Calculated properties

SrLaO₂(O₂) (Cm, no. 8) by r2SCAN -> average phonon wavenumber 273 1/cm, Debye temperature from the first moment of the phonon density of states 524 K, width of the largest phonon bandgap 601 1/cm, vibrational energy at 0 K 50.8 meV atom⁻¹, constant-volume specific heat (Cv, 298 K) 0.438 J g⁻¹ K⁻¹
Sr₂ZnSbN (P2₁/m, no. 11) by r2SCAN+rVV10 -> mean phonon frequency ⟨ω⟩ for Sr atoms 119 1/cm, mean phonon frequency ⟨ω⟩ for Zn atoms 165 1/cm, mean phonon frequency ⟨ω⟩ for Sb atoms 109 1/cm, mean phonon frequency ⟨ω⟩ for N atoms 367 1/cm
CsAuSe3 (C2/c) by r2SCAN+rVV10 -> mean phonon frequency ⟨ω⟩ for Cs atoms 52 1/cm, mean phonon frequency ⟨ω⟩ for Au atoms 78 1/cm, mean phonon frequency ⟨ω⟩ for Se atoms 134 1/cm
CoAl2Cr3S8 (R3m) by r2SCAN -> mean phonon frequency ⟨ω⟩ for Co atoms 165 1/cm, mean phonon frequency ⟨ω⟩ for Al atoms 296 1/cm, mean phonon frequency ⟨ω⟩ for Cr atoms 237 1/cm, mean phonon frequency ⟨ω⟩ for S atoms 277 1/cm
pseudowollastonite (CaSiO3) (C2/c) by r2SCAN -> mean phonon frequency ⟨ω⟩ for Ca atoms 201 1/cm, mean phonon frequency ⟨ω⟩ for Si atoms 595 1/cm, mean phonon frequency ⟨ω⟩ for O atoms 483 1/cm
Cs₂MnSnTe₄ (Fddd, no. 70) by r2SCAN+rVV10 -> mean phonon frequency ⟨ω⟩ for Cs atoms 48 1/cm, mean phonon frequency ⟨ω⟩ for Mn atoms 146 1/cm, mean phonon frequency ⟨ω⟩ for Sn atoms 134 1/cm, mean phonon frequency ⟨ω⟩ for Te atoms 85 1/cm
Sr₇Ru₄O₁₉ (C2/m, no. 12) by r2SCAN -> average phonon wavenumber 306 1/cm, Debye temperature from the first moment of the phonon density of states 587 K, width of the largest phonon bandgap 67 1/cm, vibrational energy at 0 K 56.9 meV atom⁻¹, constant-volume specific heat (Cv, 298 K) 0.459 J g⁻¹ K⁻¹
barysilite (Pb₈MnSi₆O₂₁) by r2SCAN+U -> mean phonon frequency ⟨ω⟩ for Pb atoms 80 1/cm, mean phonon frequency ⟨ω⟩ for Mn atoms 188 1/cm, mean phonon frequency ⟨ω⟩ for Si atoms 575 1/cm, mean phonon frequency ⟨ω⟩ for O atoms 452 1/cm
Cu₂HgSnTe₂Se₂ (C2, no. 5) by r2SCAN+rVV10 -> mean phonon frequency ⟨ω⟩ for Cu atoms 120 1/cm, mean phonon frequency ⟨ω⟩ for Hg atoms 60 1/cm, mean phonon frequency ⟨ω⟩ for Sn atoms 131 1/cm, mean phonon frequency ⟨ω⟩ for Te atoms 115 1/cm, mean phonon frequency ⟨ω⟩ for Se atoms 149 1/cm
CaNi₃(P₂O₇)₂ (P2₁/c, no. 14) by r2SCAN+U -> mean phonon frequency ⟨ω⟩ for Ca atoms 168 1/cm, mean phonon frequency ⟨ω⟩ for Ni atoms 214 1/cm, mean phonon frequency ⟨ω⟩ for P atoms 648 1/cm, mean phonon frequency ⟨ω⟩ for O atoms 533 1/cm
manganese distannide (MnSn₂) (I4/mcm, no. 140) by r2SCAN -> mean phonon frequency ⟨ω⟩ for Mn atoms 164 1/cm, mean phonon frequency ⟨ω⟩ for Sn atoms 93 1/cm
Ba₂AuScO₆ (Fm3̄m, no. 225) by r2SCAN -> mean phonon frequency ⟨ω⟩ for Ba atoms 112 1/cm, mean phonon frequency ⟨ω⟩ for Au atoms 207 1/cm, mean phonon frequency ⟨ω⟩ for Sc atoms 264 1/cm, mean phonon frequency ⟨ω⟩ for O atoms 385 1/cm
Sc₄As₃Te (Cmmm, no. 65) by r2SCAN -> mean phonon frequency ⟨ω⟩ for Sc atoms 191 1/cm, mean phonon frequency ⟨ω⟩ for As atoms 165 1/cm, mean phonon frequency ⟨ω⟩ for Te atoms 125 1/cm
YAgCr₂O₈ (I4̄, no. 82) by r2SCAN -> mean phonon frequency ⟨ω⟩ for Ag atoms 88 1/cm, mean phonon frequency ⟨ω⟩ for Y atoms 153 1/cm, mean phonon frequency ⟨ω⟩ for Cr atoms 434 1/cm, mean phonon frequency ⟨ω⟩ for O atoms 435 1/cm
K₃B₆O₁₀Br (R3m, no. 160) by r2SCAN -> mean phonon frequency ⟨ω⟩ for K atoms 132 1/cm, mean phonon frequency ⟨ω⟩ for B atoms 889 1/cm, mean phonon frequency ⟨ω⟩ for O atoms 580 1/cm, mean phonon frequency ⟨ω⟩ for Br atoms 76 1/cm
BaSrMgSbAs (Cmc2₁, no. 36) by r2SCAN+rVV10 -> mean phonon frequency ⟨ω⟩ for Ba atoms 90 1/cm, mean phonon frequency ⟨ω⟩ for Sr atoms 101 1/cm, mean phonon frequency ⟨ω⟩ for Mg atoms 209 1/cm, mean phonon frequency ⟨ω⟩ for Sb atoms 102 1/cm, mean phonon frequency ⟨ω⟩ for As atoms 127 1/cm
palladium(II) fluorosulfate (PdS₂O₆F₂) (P3̄, no. 147) by r2SCAN+rVV10 -> mean phonon frequency ⟨ω⟩ for Pd atoms 153 1/cm, mean phonon frequency ⟨ω⟩ for S atoms 677 1/cm, mean phonon frequency ⟨ω⟩ for O atoms 517 1/cm, mean phonon frequency ⟨ω⟩ for F atoms 356 1/cm
BaAs₂P (C2/m, no. 12) by r2SCAN+rVV10 -> mean phonon frequency ⟨ω⟩ for Ba atoms 82 1/cm, mean phonon frequency ⟨ω⟩ for As atoms 150 1/cm, mean phonon frequency ⟨ω⟩ for P atoms 287 1/cm
Ag₃VSe₄ (P4̄3m, no. 215) by r2SCAN+rVV10 -> mean phonon frequency ⟨ω⟩ for Ag atoms 93 1/cm, mean phonon frequency ⟨ω⟩ for V atoms 265 1/cm, mean phonon frequency ⟨ω⟩ for Se atoms 155 1/cm
CuPtGaO₄ (Imma, no. 74) by r2SCAN -> mean phonon frequency ⟨ω⟩ for Cu atoms 115 1/cm, mean phonon frequency ⟨ω⟩ for Pt atoms 198 1/cm, mean phonon frequency ⟨ω⟩ for Ga atoms 232 1/cm, mean phonon frequency ⟨ω⟩ for O atoms 477 1/cm
sodium metasilicate (Na₂SiO₃) (Cmc2₁, no. 36) by r2SCAN -> mean phonon frequency ⟨ω⟩ for Na atoms 210 1/cm, mean phonon frequency ⟨ω⟩ for Si atoms 585 1/cm, mean phonon frequency ⟨ω⟩ for O atoms 481 1/cm
PbB₅O₇F₃ (Cmc2₁, no. 36) by r2SCAN -> mean phonon frequency ⟨ω⟩ for Pb atoms 77 1/cm, mean phonon frequency ⟨ω⟩ for B atoms 888 1/cm, mean phonon frequency ⟨ω⟩ for O atoms 592 1/cm, mean phonon frequency ⟨ω⟩ for F atoms 344 1/cm
SrHf(BO₃)₂ (R3̄, no. 148) by r2SCAN -> mean phonon frequency ⟨ω⟩ for Sr atoms 122 1/cm, mean phonon frequency ⟨ω⟩ for Hf atoms 157 1/cm, mean phonon frequency ⟨ω⟩ for B atoms 903 1/cm, mean phonon frequency ⟨ω⟩ for O atoms 493 1/cm
BeIn₂S₄ (I4̄2m, no. 121) by r2SCAN -> mean phonon frequency ⟨ω⟩ for Be atoms 476 1/cm, mean phonon frequency ⟨ω⟩ for In atoms 126 1/cm, mean phonon frequency ⟨ω⟩ for S atoms 254 1/cm